formula; symmetry; system; theory; D(E) averaged from about 0.4 eV below to about 0.4 eV above EF [states/eV per atom]
NbTaTiC₃; I4mm; neutral V_Ti, 30-atom host supercell; r²SCAN; 0.256